Computed values

ordered Sn0.5Ge1.5C3 (R3m) by r2SCAN+rVV10 -> average volume per atom 12 Å³/atom
Mo3Ta4 (C2/m) by r2SCAN meta-GGA -> lattice parameter a 10.33 angstrom, cell length b 3.222 angstrom, unit-cell edge length c 7.180 angstrom, crystallographic density D_x 14.19 g/cm³, mean distance to the closest neighbouring atom 2.752 angstrom, ∠(a, c) of the conventional cell 97.81 degrees
NaCl (common salt), (001) surface, film thickness 14.0 Å by MS2 -> surface energy σ 0.2 J/m²; vs experimental value: surface energy 0.3 J/m² ((001) face, extrapolated to 0 K, cleavage or contact angle)
CdAg2GeTeS3 (P1) by r2SCAN+D3(BJ) (remark: doubtful: it includes the strain energy of another functional's geometry) -> formation energy from the elements -0.4 eV atom⁻¹
rock-salt zirconium(IV) carbide (Fm-3m), Co_Zr center, 1/16 substitution by DFT (PBEsol) -> energy of substitution 5.7 eV
ordered Cd0.2Hg0.8S (I-4) by BEEF-vdW -> formation energy from the elements -0.2 eV atom⁻¹
BiIn2Mg (P4/mmm) by r2SCAN meta-GGA -> lattice parameter a 4.414 angstrom, unit-cell edge length c 5.495 angstrom
In2CuAgTe4(100) surface (I-42m), film thickness 12.6 Å by r2SCAN meta-GGA -> IP 5.3 eV
Pd3Co11 (P3m1) by SevenNet-l3i5 (machine-learned potential) -> incompressibility 209 GPa
InAg4(10-11) surface (R-3m), film thickness 7.7 Å by r2SCAN meta-GGA -> workfunction 4.0 eV
Ru6CaP4 (P-6m2), V_P[0] center (6-fold site), cell size N_atoms = 33 by HSE06 hybrid DFT -> electronic density of states near the Fermi level (within about 0.4 eV) 0.408 states/eV per atom
Ga3InAg3(0001) surface (P63/mmc), film thickness 7.1 Å by PET-OMat-S (machine-learned potential) -> surface energy σ 0.4 J/m²
La2OS2 (Cmc21) by r2SCAN+D4 -> average electron effective mass 0.66 m₀
Al5ZnS8 (F-43m), Cl_S center (next to 3 Al and 1 Zn), 1/32 substitution by WC (remark: doubtful: it includes the strain energy of another functional's geometry) -> energy of substitution 0.5 eV
CuAuMg4 (I422), Mn_Cu center, 1/4 substitution by DFT-LDA -> electronic density of states near the Fermi level (within about 0.4 eV) 0.446 states/eV per atom, spin polarization near the Fermi level -16.47 %, largest on-site spin moment 3.143 μB
AgYBaSe3(110) surface (Cmcm), film thickness 4.0 Å by DFT (PBEsol) -> surface energy σ 0.7 J/m²